1. clean Ru(0001) surface, reaction [C6H5N]H* + Hf(NEtMe)4 → [C6H5N]Hf(NEtMe)3* + HNEtMe (Hf(NEtMe)4 = tetrakis(ethylmethylamido)hafnium) at a full inhibitor layer of aniline (bound by aniline → C6H6N* + ½ H2; 1.9 per nm²), 1.57 nm² supercell, gas pressure 10 Pa: transition-state theory on r²SCAN+rVV10 (remark: not checked against measurements; with estimated vibrations) Arrhenius activation energy of the reaction from the adsorbed state (250 °C) 0.37 eV, log10 of the prefactor of the reaction from the adsorbed state in s⁻¹ (250 °C) 9.7, log10 of the rate constant of the reaction from the adsorbed state in s⁻¹ (250 °C) 6.2, log10 of the reverse rate constant in s⁻¹ (250 °C) 3.8, Arrhenius activation energy of desorption of the gaseous product (250 °C) 0.74 eV, log10 of the prefactor of desorption of the gaseous product in s⁻¹ (250 °C) 16.1
2. a-SiO2 with an OH site density of 4.1 sites/nm², reaction Mo(CO)6 → Mo(CO)5* + CO at a full inhibitor layer of bis(dimethylamino)dimethylsilane (bound by SiMe2(NMe2)2 + H* → SiC4H12N* + C2H7N; 2.1 per nm²), less one molecule per cell,, 1.45 nm² supercell, gas pressure 10 Pa: transition-state theory on ωB97M-V//r²SCAN+rVV10 (remark: not checked against measurements; one patch of a glass that a learned potential made; the reference layer relaxed to a lower form; the slab has a lower form; with estimated vibrations) Arrhenius activation energy of the reaction from the adsorbed state (250 °C) 1.28 eV, log10 of the rate constant of the reaction from the adsorbed state in s⁻¹ (250 °C) 0.5, log10 of the reverse rate constant in s⁻¹ (250 °C) 10.4, Arrhenius activation energy of desorption of the gaseous product (250 °C) 0.11 eV, log10 of the rate constant of desorption of the gaseous product in s⁻¹ (250 °C) 12.4, log10 of the reaction probability per collision (250 °C) -10.7
3. H/Si(100)-(2×1) at one H per dimer atom, reaction Si-H* + Hf(MeCp)2Me2 → Si-Hf(MeCp)2Me* + CH4 (Hf(MeCp)2Me2 = dimethylbis(methylcyclopentadienyl)hafnium), 1.18 nm² supercell, gas pressure 10 Pa: transition-state theory on ωB97M-V//r²SCAN+rVV10 (remark: r2SCAN+rVV10 missed its lab check on sticking probabilities; crowded by its periodic images) Arrhenius activation energy of the reaction from the adsorbed state (250 °C) 1.26 eV, log10 of the rate constant of the reaction from the adsorbed state in s⁻¹ (250 °C) -0.4
4. Mo(110)-(2×1)-O (0.5 ML, threefold hollow sites), reaction SiMe3(NMe2) → C5H14NSi* + H* (by C-H scission, on the surface's metal atoms; SiMe3(NMe2) = (dimethylamino)trimethylsilane), 1.12 nm² supercell, gas pressure 10 Pa: transition-state theory on optB88-vdW//r²SCAN+rVV10 (remark: r2SCAN+rVV10 missed its lab check on sticking probabilities) Arrhenius activation energy of the reaction from the adsorbed state (250 °C) 0.27 eV, log10 of the rate constant of the reaction from the adsorbed state in s⁻¹ (250 °C) 12.2, log10 of the reverse rate constant in s⁻¹ (250 °C) 12.5, log10 of the reaction probability per collision (250 °C) -0.1
5. a-TiO2 with an OH site density of 4.1 sites/nm², reaction O-H* + Hf(NMe2)4 → O-Hf(NMe2)3* + HNMe2 (Hf(NMe2)4 = tetrakis(dimethylamido)hafnium) at a full inhibitor layer of trimethoxy(propyl)silane (bound by Si(nPr)(OMe)3 + H* → SiC5H13O2* + CH4O; 2.0 per nm²), less one molecule per cell,, 1.46 nm² supercell, gas pressure 10 Pa: transition-state theory on rev-vdW-DF2//r²SCAN+rVV10 (remark: not checked against measurements; from a constrained structure, not a true saddle; one patch of a glass that a learned potential made; with estimated vibrations) Arrhenius activation energy of the reaction from the adsorbed state (250 °C) 0.18 eV, log10 of the rate constant of the reaction from the adsorbed state in s⁻¹ (250 °C) 7.5, log10 of the reverse rate constant in s⁻¹ (250 °C) 1.9, log10 of the reaction probability per collision (250 °C) -4.3
6. amorphous Si3N4 with surface densities of 4.3 NH2 and 4.3 NH per nm², reaction N-H* + Ru(EtCp)(dmpd) → N-Ru(EtCp)* + Hdmpd (Ru(EtCp)(dmpd) = (2,4-dimethylpentadienyl)(ethylcyclopentadienyl)ruthenium), 1.16 nm² supercell, gas pressure 10 Pa: transition-state theory on HSE06-D3(BJ)//r²SCAN+rVV10 (remark: r2SCAN+rVV10 missed its lab check on sticking probabilities; crowded by its periodic images; its edge-sharing tetrahedra may be unusually reactive; one patch of a glass that a learned potential made; the saddle may be that of another motion; the slab has a lower form) Arrhenius activation energy of the reaction from the adsorbed state (250 °C) 1.30 eV, log10 of the rate constant of the reaction from the adsorbed state in s⁻¹ (250 °C) 1.0, log10 of the reverse rate constant in s⁻¹ (250 °C) 9.5, log10 of the forward rate per site in s⁻¹, ignoring the reverse reaction (250 °C) -3.6
7. clean Cu(111) surface, reaction HfCl4 → HfCl3* + Cl* at a full inhibitor layer of iodoethane (bound by EtI → C2H5* + I*; 2.7 per nm²), less one molecule per cell,, 1.48 nm² supercell, gas pressure 10 Pa: transition-state theory on r²SCAN+rVV10 (remark: not checked against measurements; with estimated vibrations) Arrhenius activation energy of the reaction from the adsorbed state (250 °C) 0.27 eV, log10 of the prefactor of the reaction from the adsorbed state in s⁻¹ (250 °C) 13.1, log10 of the rate constant of the reaction from the adsorbed state in s⁻¹ (250 °C) 10.5, log10 of the reverse rate constant in s⁻¹ (250 °C) 11.5, log10 of the forward rate per site in s⁻¹, ignoring the reverse reaction (250 °C) 4.1
8. clean W(110) surface, reaction [C4H3N]H* + HfCl4 → [C4H3N]HfCl3* + HCl at a full inhibitor layer of pyrrole (bound by pyrrole → C4H4N* + ½ H2; 4.7 per nm²), 1.48 nm² supercell, gas pressure 10 Pa: transition-state theory on r²SCAN+rVV10 (remark: not checked against measurements; with estimated vibrations) Arrhenius activation energy of the reaction from the adsorbed state (250 °C) 0.94 eV, log10 of the prefactor of the reaction from the adsorbed state in s⁻¹ (250 °C) 11.3, log10 of the rate constant of the reaction from the adsorbed state in s⁻¹ (250 °C) 2.2, log10 of the reaction probability per collision (250 °C) -9.1